DFT-LDA predicts that Co2MgAsP [Fmm2, orthorhombic] (Fmm2 atomic arrangement) has an electronic DOS in a window of about ±0.4 eV centered on the Fermi energy of 0.667 states/eV per atom and a largest atomic spin magnetic moment of 0.000 μ_B. MACE-MPA-0 (machine-learned potential) gives Pt5Fe3Mn2 [P4/mmm, tetragonal] (remark: not the ground state; without LO-TO splitting) a highest-frequency Γ mode without LO–TO splitting of 244 1/cm.